Task: estimate the r2SCAN result for glassy Fe78B15Zr7 (remark: a learned potential made the glass; the density missed its lab check).
Answer: mean coordination by solid-angle shells 12.230 and mean bond length by solid-angle shells 2.549 Å

Q: What does r2SCAN give for glassy Ni55Ta20Si15Al10 (remark: a learned potential made the glass; the density missed its lab check)?
A: The mean coordination by solid-angle shells is 12.137 and the mean bond length by solid-angle shells is 2.64 Å.

Q: What does r2SCAN give for Zr51B20Si15P14 glass (remark: a learned potential made the glass; the density missed its lab check)?
A: The mean coordination by solid-angle shells is 10.383 and the mean bond length by solid-angle shells is 2.849 Å.

Task: estimate the r2SCAN result for Zr66Pd21N13 glass (remark: a learned potential made the glass; the density missed its lab check).
Answer: mean coordination by solid-angle shells 11.533 and mean bond length by solid-angle shells 2.996 Å

Task: estimate the r2SCAN result for glassy Co73Hf13Mo8B6 (remark: a learned potential made the glass; the density missed its lab check).
Answer: mean coordination by solid-angle shells 12.300 and mean bond length by solid-angle shells 2.586 Å

Task: estimate the r2SCAN result for glassy Co79B8Zr8Si5 (remark: a learned potential made the glass; the density missed its lab check).
Answer: mean coordination by solid-angle shells 12.185 and mean bond length by solid-angle shells 2.523 Å

Q: What does r2SCAN give for Ni68Ti12Ta11N9 glass (remark: a learned potential made the glass; the density missed its lab check)?
A: The mean coordination by solid-angle shells is 11.393 and the mean bond length by solid-angle shells is 2.532 Å.

Q: What does r2SCAN give for glassy Ti50Cu29B21 (remark: a learned potential made the glass; the density missed its lab check)?
A: The mean coordination by solid-angle shells is 11.857 and the mean bond length by solid-angle shells is 2.64 Å.

Task: estimate the r2SCAN result for glassy Fe57B23Ta20 (remark: a learned potential made the glass; the density missed its lab check).
Answer: mean coordination by solid-angle shells 11.930 and mean bond length by solid-angle shells 2.535 Å